{"formula": "Zn4SSe2Te", "sg": "I-42m", "case": "under uniaxial strain of -3% in the [001] direction", "xc": "PBEsol", "remark": "without LO-TO splitting", "highest-frequency Γ mode without LO–TO splitting [cm^-1]": 300}